Task: estimate the PBEsol ΔSCF on r2SCAN+rVV10 geometries result for a Si atom (in C2H6FSi; bonded to F and 2 C, and to 2 Mo of the surface) of reacted SiMe3F (split into C2H6FSi (on Mo) and CH3 (on Mo)) on bare Mo(110) (coverage 0.89 per nm²) (remark: its lab check passed, but had no case like this; other products may be lower).
Answer: Si 2p3/2 binding energy (referenced to the Fermi level, calibrated to one measured line) 100.61 eV

Task: estimate the r²SCAN result for a Zn atom (neighbours O at 1.92, 1.92 and 1.93 Å; H at 1.67 Å; nearest metal Zn at 2.62 Å; 1.67 Å from the defect) at an O vacancy holding two H (charge +2; as one H on metal and a hydroxyl; the missing O was bonded to 1 In, 1 Ga and 2 Zn; nearest metals Zn at 1.9 Å, Zn at 2.0 Å, Ga at 2.2 Å, In at 2.4 Å and Ga at 3.5 Å) in amorphous multicomponent oxide with In, Ga and Zn cations in a mole ratio of 1:4:1 (remark: such values missed their lab check; a learned potential made the glass; the structure isn't a minimum in HSE06).
Answer: zinc-67 quadrupolar coupling C_Q 10.2 MHz and electric field gradient asymmetry parameter 0.70

Task: estimate the r²SCAN result for a Ga atom (bonded to 4 O and 1 H; to 4 O without the defect; 1.82 Å from the defect) at an O vacancy holding two H (charge 0; as two H on metals; the missing O was bonded to 3 Ga; nearest metals Ga at 1.7 Å, Ga at 1.9 Å, Ga at 2.1 Å, Zn at 2.9 Å and Ga at 3.0 Å) in amorphous Ga-Zn mixed oxide with a molar Ga-to-Zn ratio of 5:1 (remark: such values missed their lab check; a learned potential made the glass).
Answer: gallium-71 quadrupolar coupling C_Q 15.1 MHz and electric field gradient asymmetry parameter 0.64

Q: What does r²SCAN give for a Zn atom (bonded to 4 O; 3.63 Å from the defect) at interstitial H (charge -1; as H on metal; nearest metals Zn at 1.7 Å, Zn at 1.8 Å, Zn at 1.9 Å, Zn at 2.6 Å and Zn at 3.3 Å) in amorphous Ga-Zn oxide (Ga:Zn = 1:2) (remark: such values missed their lab check; a learned potential made the glass; usually not the lowest form at this charge; the sign means little, as η is near 1)?
A: The zinc-67 quadrupolar coupling C_Q is -19.6 MHz and the electric field gradient asymmetry parameter is 0.98.

Q: What does r2SCAN+rVV10 give for the reaction O-H* + O-Al(NMe2)2* → (O)2Al(NMe2)* + HNMe2 (later ligand exchange; following O-H* + Al(NMe2)3 → O-Al(NMe2)2* + HNMe2; the grafted Al is bonded to one O and one OH of the surface) on amorphous SiO2 with 4.1 OH per nm² (1.45 nm² cell) (remark: one patch of a glass that a learned potential made; charges from the smooth valence density)?
A: The Bader charge on the reacting O atom in the transition state is -1.53 e, the Bader charge on the reacting H atom in the transition state is 0.57 e, the Bader charge on the reacting Al atom in the transition state is 2.45 e and the Bader charge on the reacting N atom in the transition state is -1.43 e.

Task: estimate the r²SCAN result for an In atom (bonded to 4 O; to 5 O without the defect; 2.30 Å from the defect) at an O vacancy (charge +2; the missing O was bonded to 2 In, 1 Ga and 1 Zn; nearest metals Zn at 2.2 Å, In at 2.3 Å, In at 2.3 Å, Ga at 2.9 Å and Ga at 3.2 Å) in amorphous multicomponent oxide with In, Ga and Zn cations in a mole ratio of 1:3:2 (remark: not checked against measurements; a learned potential made the glass; without the cell's charged background, about 0.2 eV higher per unit of positive charge; with the core hole its sign may differ).
Answer: initial-state ΔBE(In 1s) vs. the In mean in the defect-free film 0.16 eV and initial-state chemical shift of the In 1s XPS binding energy from the same atom's defect-free value 0.41 eV

Task: estimate the r²SCAN result for V_O + S near the interface of m-HfO$_2$(001) on amorphous SiO$_2$ (0.2 Å from interface 1, on the monoclinic HfO$_2$ side) (remark: one site in one model; the defect moves or rebonds away from this site; includes a wider rearrangement of the stack; the same calculation in HSE06 missed its lab check).
Answer: +2/0 transition energy with respect to the valence-band top of monoclinic HfO$_2$ 1.64 eV

Q: What does rev-vdW-DF2 give for the band of the antisymmetric Pt-O stretch of O bonded to three Pt (2 modes per cell) at the reacting site after the step MoO2Cl2 → MoOCl2* + O* on bare Pt(111) (1.1 nm² cell) (remark: such values missed their lab check in r2SCAN+rVV10; the product may have lower forms)?
A: The harmonic band position averaged over modes with intensities as weights is 374 cm-1.

Task: estimate the LC-ωPBE-D3(BJ)/SMD//B3LYP-D4 result for the aqueous cleavage of the Si-O bond of Si-OH at a corner of the cage Si4O6, whose other corners bear H (a cluster model of SiO2) by water (associative route in pure H₂O, 3 explicit waters in addition to the reactants) (remark: this method missed its lab check).
Answer: ΔG$_{PC}$ relative to isolated reactants (T = 25 °C) 15.3 kJ mol⁻¹

Q: What does rev-vdW-DF2 give for H loss from cyclic CCHCHCHCH* to cyclic CCCHCHCH* and adsorbed H on Al-terminated Ni$_2$Al$_3$(10-11) (remark: the barrier may be far too high, as the path may not begin at the reactant's lowest pose)?
A: The C–H distance in the transition state, breaking bond is 1.65 Å, the transition-state imaginary-mode wavenumber with immobile slab atoms, sign dropped is 1038 cm-1, the Bader charge on the adsorbate in the transition state (net) is -2.62 e and the ZPE correction to the forward barrier is -0.17 eV.

Q: What does B3LYP-D4/C-PCM with no outer waters give for aqueous [TiCl3(OH)2(H2O)]²⁻ (distorted octahedral, doublet)?
A: The shortest Ti–Cl bond distance is 2.456 Å, the d$_{max}$(Ti–Cl) is 2.757 Å, the r(Ti-OH) is 1.927 Å and the r(Ti–O$_{water}$) is 2.479 Å.

Q: What does HSE06 on r2SCAN geometries give for an O atom (bonded to 4 In; 2.98 Å from the defect) at an O vacancy (charge 0; the missing O was bonded to 3 In; nearest metals In at 1.7 Å, In at 2.3 Å, In at 2.5 Å, In at 3.0 Å and In at 3.2 Å) in amorphous In-Zn mixed oxide with a molar In-to-Zn ratio of 2:1 (remark: such values missed their lab check; a learned potential made the glass; the structure isn't a minimum in HSE06)?
A: The C_Q(¹⁷O) is -2.65 MHz.

Task: estimate the PBE0-D3(BJ)/SMD//B3LYP-D4 with no outer waters and a literature proton hydration energy result for the aqueous half-reaction [Ti(NH3)(H2O)6]⁴⁺ + e⁻ ⇌ [Ti(NH3)(H2O)5]³⁺ + H2O (remark: the same calculation in ωB97M-V/SMD missed its lab check; the method's mean absolute error on like measurements is 0.38 V).
Answer: standard redox potential (vs. SHE) 2.19 V

Q: What does r²SCAN give for C substituting for O paired with Sn substituting for Ga in β-Ga$_2$O$_3$ (charge -1, on the O site with 4 Ga at 1.87 to 2.07 Å and the Ga site with 6 O at 1.94 to 2.07 Å, atom: C with 3 Ga at 1.88 to 1.97 Å and 1 Sn at 2.06 Å, part of the defect)?
A: The net Bader charge on C in the ground state is -1.52 e.

Task: estimate the HSE result for Si on Te's site in Bi3SbTe6 in R-3m (an ordered alloy, on the 6c site with 3 Bi neighbours at a mean 3.07 Å) (remark: this method missed its lab check).
Answer: minimum stable charge state -2 e

Task: estimate the r2SCAN+rVV10//rev-vdW-DF2 result for CH$_2$ adsorbed on the Ru(0001) surface precovered with 5.9 × 10^14 CH$_3$/cm² (supercell area of 1.02 nm²) (remark: the same calculation in rev-vdW-DF2 missed its lab check on clean surfaces).
Answer: formation energy w.r.t. CH$_4$(g) + H$_2$(g) 0.66 eV and ΔE$_{ads}$ relative to the clean surface (positive = weaker adsorption) 0.29 eV

Task: estimate the RPBE//r2SCAN+rVV10 result for the reaction N-Ta(NtBu)(NEt2)2* + N2H4 → N-Ta(NtBu)(NEt2)(NHNH2)* + HNEt2 (co-reactant's ligand exchange; following N-H* + Ta(NtBu)(NEt2)3 → N-Ta(NtBu)(NEt2)2* + HNEt2; the grafted Ta is bonded to one NH of the surface) on (0001) face of β-Si$_3$N$_4$ bearing 6.0 NH$_2$ and 6.0 NH per 100 Å² (cell area 1.50 nm²) (remark: r2SCAN+rVV10 missed its lab check on barriers; a higher saddle may lie on the way).
Answer: activation energy from the adsorbed state 1.19 eV, barrier height measured from the separated reactants 1.50 eV and backward activation energy from the adsorbed product complex 0.54 eV

Task: estimate the r2SCAN on r2SCAN+rVV10 geometries result for an N atom (in C2H5N; bonded to 2 C, and to 2 Ir of the surface) of the adsorbed product of the step NMe2* → MeN=CH2* + H* (earlier: NMe2 is adsorbed alone) on Ir(111) (clean surface) (coverage 0.98 × 10¹⁴ cm⁻²) (remark: the product may have lower forms).
Answer: net Bader charge of the nitrogen atom in the ground state -1.02 e, net Bader charge of the core-ionized nitrogen atom, core-hole charge included -1.09 e and ΔN$_{Bader}$ of the adsorbate (core-hole state minus ground state, overestimates charge transfer) 0.83

Q: What does r2SCAN+rVV10 give for a V_O–N pair near the amorphous HfO$_2$/1L WS$_2$ heterointerface (distance from interface 1 into the amorphous HfO$_2$: 1.1 Å) (remark: one site in one model; shallow levels aren't counted)?
A: The stable defect charge at E$_F$ = E$_V$ of 1L-WS$_2$ is 1 e and the stable charge state with the Fermi level at the conduction band minimum of monolayer WS$_2$ is -1 e.

Task: estimate the r2SCAN+rVV10 result for the reaction SiH3CH3(g) → SiH2CH3* + H* (dissociative adsorption) at two top atoms that face each other across a trough (bare Si and bare Si) on otherwise H-covered Si(110) (1.25 nm² cell) (remark: this method missed its lab check on barriers).
Answer: activation energy from the adsorbed state 0.05 eV, E$_{TS}$ − E(separated reactants) -0.20 eV, reverse activation barrier E$_a$(rev) 2.21 eV and overall energy barrier (largest rise from any state to a later one) 0.05 eV

Task: estimate the DD-PBE0 on HSE06 geometries result for O on N's site next to Zr on Al's site in wurtzite AlN in P63mc (charge -1, spin 1/2, about Cs symmetry, nucleus: Al with 4 N at 1.87 to 1.89 Å, 2.95 Å from the atom with the most spin, mean of 2 alike).
Answer: local spin population from Voronoi analysis 0.030 electrons

Q: What does rev-vdW-DF2 give for H atom transfer from adsorbed CHNH to the Al-terminated NiAl(100) surface, leaving CNH* (remark: this method missed its lab check)?
A: The activation energy (E$_a$) relative to the adsorbed reactant state is 1.72 eV.

Task: estimate the G0W0@ωB97X-D3(BJ)//ωB97X-D3(BJ) result for gaseous Cu(acac)(SMe2) (name: (acetylacetonato)(dimethyl sulfide)copper) (remark: not checked against measurements).
Answer: ionization energy of occupied level 1, counted from the highest, degenerate levels grouped 7.3 eV, ionization energy of occupied level 2, counted from the highest, degenerate levels grouped 7.8 eV, ionization energy of occupied level 3, counted from the highest, degenerate levels grouped 8.0 eV, ionization energy of occupied level 4, counted from the highest, degenerate levels grouped 8.6 eV, ionization energy of occupied level 5, counted from the highest, degenerate levels grouped 8.7 eV and ionization energy of occupied level 6, counted from the highest, degenerate levels grouped 9.8 eV

Q: What does r2SCAN+rVV10//rev-vdW-DF2 give for the elementary step AlH(CH$_3$)$_2$* → Al(CH$_3$)$_2$* + H* on the Al-terminated (001) surface of θ-phase CuAl$_2$ at a preadsorbed Cl coverage of 9.6 nm⁻² (supercell area of 1.46 nm²) (remark: the same calculation in rev-vdW-DF2 missed its lab check on clean surfaces' barriers; the layer has a lower arrangement that the search missed; the surface itself rearranges; the layer rearranges into a higher form than its reference, and a lower one may exist; may include a further rebuilding of the surface; any barrier to entering the layer is left out)?
A: The TS energy vs. gas-phase reactant is -1.11 eV.

Task: estimate the result of a mean-field microkinetic model on rev-vdW-DF2 (worse than guessing on published processes) for Co thermal ALD on Co(0001) with Co$_2$(CO)$_8$ as the precursor and H$_2$O$_2$ as the co-reactant (doses: 10 Pa for 2 s then 100 Pa for 10 s, with 5 s purges) (remark: this model missed its lab check; may miss an oxide, with no Hubbard U; the model has no sink for the precursor's carbon, so any that stays limits growth; unlimited, CVD-like growth from an endless supply of gas).
Answer: net Co loading per cycle at T = 100 °C 29 atoms/nm² and net Co loading per cycle at T = 200 °C 19000 atoms/nm²

Task: estimate the r2SCAN on r2SCAN+rVV10 geometries result for a surface Si atom (bonded to 3 C, and to C of the adsorbate; 0.1 Å above the adsorbate-free surface's top heavy atom) beside reacted GaMe3 (split into C2H6Ga (on C) and CH3 (on Si)) on clean (11-20) surface of the 4H polytype of SiC (coverage 0.93 × 10¹⁴ cm⁻²) (remark: other products may be lower).
Answer: net Bader charge of the silicon atom in the ground state 2.77 e and net Bader charge of the core-ionized silicon atom, core-hole charge included 1.79 e

Q: What does HSE06 on r2SCAN+rVV10 geometries give for Nb-doped 2H-MoS$_2$ (P63/mmc) with 3.12% of Mo sites substituted (5.8×10²⁰ cm⁻³) (bulk layered host at its undoped r2SCAN+rVV10 lattice constants, regularly spaced neutral dopants, without spin-orbit effects) (remark: not checked against measurements)?
A: The Fermi level penetration into the valence band (rigid bands of the pure host, same hole density) is 0.343 eV and the DOS(E$_F$) of the pristine host under equivalent rigid-band hole doping is 2.7e+21 per eV per cm³.

Q: What does B2GP-PLYP-D3(BJ)//ωB97X-D3(BJ) give for the gas-phase dissociative ionization e⁻ + Ru(CO)4(py) → Ru(CO)3(py)⁺ + CO + 2 e⁻ (py: pyridine) (remark: not checked against measurements)?
A: The thermochemical threshold E$_{th}$(0 K) is 7.99 eV.

Task: estimate the HSE result for Fe substituting for Ga paired with an interstitial H atom in wurtzite GaN (spin state with total moment 5 μB for defect charge +1 and 4 μB for defect charge 0, metastable form of the defect at charge 0) (remark: a lower electronic state was found; such values missed their lab check).
Answer: luminescence band width at 0 K for capture of an electron by the defect with charge +1 0.45 eV and 0 K emission peak width (FWHM) for capture of a VBM hole by the 0 charge state 0.36 eV

Task: estimate the r2SCAN on HSE06 geometries result for C substituting for O paired with Ge substituting for Al in corundum (Al$_2$O$_3$) (charge +1, spin 1, about C1 symmetry, nucleus: Ge with 1 C at 1.86 Å and 5 O at 1.86 to 2.03 Å, part of the defect, 1.86 Å from the atom with the most spin).
Answer: nuclear quadrupole coupling constant C$_Q$ of ⁷³Ge 70.7 MHz and local spin population from Voronoi analysis 0.001 electrons

Q: What does r2SCAN with a full core hole give for an O atom (neighbours In at 2.15 Å (which has 5 O), In at 2.19 Å (5 O), In at 2.23 Å (5 O), In at 2.62 Å (5 O); 1.94 Å from the defect) at an O vacancy (charge 0; the missing O was bonded to 4 In; nearest metals In at 2.0 Å, In at 2.1 Å, In at 2.3 Å, In at 2.4 Å and In at 3.5 Å) in amorphous In-Zn mixed oxide with a molar In-to-Zn ratio of 5:1 (spectrum broadened by 1 eV, photon energies calibrated using the experimental ZnO peak) (remark: not checked against measurements; a learned potential made the glass; it may ionize in a larger cell)?
A: The O K-edge absorption cross section at the 1st of 2 peaks is 1.18 Mb and the oxygen K-edge photoabsorption cross section at peak 2 of 2 is 0.57 Mb.

Task: estimate the ωB97X-D3(BJ) result for gaseous Pt(NH2)2F4 (remark: spin-contaminated; a species has a lower, rearranged form).
Answer: permanent electric dipole moment (μ) 9.09 D